Calculated properties

Formula & System & Theory & Remark & A_iso(¹⁷O) [MHz] & Smallest-magnitude principal value of the ¹⁷O hyperfine tensor [MHz] & Intermediate-magnitude ¹⁷O A-tensor principal component [MHz] & Principal value of A(¹⁷O) with the largest magnitude [MHz] \\
\hline
low-density amorphous InGaZnO₄ (4.75 g/cm³) & O atom (neighbours Ga at 1.82 Å (which has 3 O), Ga at 1.88 Å (4 O), In at 2.21 Å (5 O); 2.78 Å from the defect) at an O vacancy (charge +1; the missing O was bonded to 2 In and 1 Ga; nearest metals Ga at 1.9 Å, In at 2.0 Å, In at 2.5 Å, Ga at 3.3 Å and In at 3.7 Å) & DFT-r2SCAN & not checked against measurements; a learned potential made the glass; this form is never the stable one in HSE06 & -35.7 & -23.0 & -23.5 & -60.5 \\